{"compound": "monoclinic CoPd2", "space_group": "C2/m", "method": "DFT (r2SCAN)", "a-axis length [Å]": 10.23, "lattice constant b [Å]": 2.730, "unit cell dimension c [Å]": 6.215, "mass per unit volume [g/cm³]": 10.86, "average nearest-neighbor distance [Å]": 2.524, "lattice angle β of the conventional cell [deg]": 106.6}
{"compound": "VCu5", "space_group": "P2/m", "method": "DFT-PBEsol", "cell volume per atom [Å³ per atom]": 11.9}
{"compound": "tetragonal SrMgZnGa2", "space_group": "I-4m2", "system": "lithium-for-gallium substitution (Li(Ga)), 1-in-10 replacement", "method": "MACE-MPA-0 (machine-learned potential)", "substitution energy [eV]": 0.80}
{"compound": "AgBi3O4Br2", "space_group": "Amm2", "system": "(110) surface, 7.8 Å film", "method": "DFT-PBEsol", "average nearest-neighbor distance [Å]": 2.320, "film thickness (nucleus to nucleus) [Å]": 6.809, "minimum interatomic distance [Å]": 2.073}
{"compound": "tetragonal BaIrRhSi2", "space_group": "I-4m2", "system": "(100) surface plane, t_film = 8.2 Å", "method": "DFT (r2SCAN)", "surface energy [J/m²]": 1.44}
{"compound": "tetragonal BaMg2AgGa", "space_group": "I4mm", "method": "hybrid DFT (HSE06)", "electronic density of states near the Fermi level (within about 0.2 eV) [states/eV per atom]": 0.727}
{"compound": "monoclinic Mn3Fe6CoNi5", "space_group": "Cm", "method": "DFT-PBEsol", "remark": "doubtful", "magnetic moment per atom [μB per atom]": 0.64}
{"compound": "CeRu2CP", "space_group": "Cmcm", "method": "PET-OMat-S (machine-learned potential)", "formation energy per atom [eV per atom]": -0.67}
{"compound": "OsTlOCl4", "system": "phosphorus-for-oxygen substitution (P(O)) in a sheet, 1-in-4 replacement", "method": "DFT-PBEsol", "WF [eV]": 6.27}
{"compound": "BaSrAg2Te2F2", "space_group": "P4mm", "system": "Bi substituting for Te (site 2 of 2), 1 in 8", "method": "r²SCAN+D3(BJ)-ATM", "calculated maximum gap around the Fermi energy [eV]": 1.539, "calculated occupied-unoccupied gap [eV]": 0.000}
{"compound": "tetragonal ZrInAl2", "space_group": "I-4m2", "system": "(100) surface plane, t_film = 6.0 Å", "method": "DFT (r2SCAN)", "remark": "doubtful", "electronic density of states near the Fermi level (within about 0.2 eV) [states/eV per atom]": 0.686}
{"compound": "C15 ZrFe2", "system": "neutral antisite zirconium on the iron sublattice (Zr(Fe)), 24-site supercell", "method": "DFT (r2SCAN)", "avg. 1NN radial relaxation around the defect (+ outward, − inward) [Å]": 0.073, "max. displacement of host atoms [Å]": 0.089}
{"compound": "monoclinic SrZrAs2O8", "space_group": "C2/m", "method": "hybrid DFT (HSE06)", "VRH shear modulus G [GPa]": 36.22, "VRH Young's modulus [GPa]": 89.13, "Voigt-Reuss-Hill Poisson ratio ν_VRH": 0.230, "polycrystalline longitudinal elastic wave velocity v_l [km s⁻¹]": 4.994, "speed of sound (shear waves, polycrystal) [km s⁻¹]": 2.956, "Θ_D (elastic) [K]": 393.1}
{"compound": "monoclinic Hf5C4N", "space_group": "C2/m", "system": "zirconium-for-hafnium substitution (Zr(Hf)) (site 1 of 3), 1-in-15 replacement", "method": "hybrid DFT (HSE06)", "electronic density of states near the Fermi level (within about 0.4 eV) [states/eV per atom]": 0.118}
{"compound": "Cs2PtIClBr2", "space_group": "Pm", "method": "r²SCAN+D3(BJ)", "total (electronic + ionic) dielectric constant": 4.9}
{"compound": "tetragonal ordered W0.5Mo0.5GeSi", "space_group": "P4/mmm", "system": "(110) surface plane, t_film = 6.9 Å", "method": "r²SCAN+SOC", "calculated E_g [eV]": 0.00}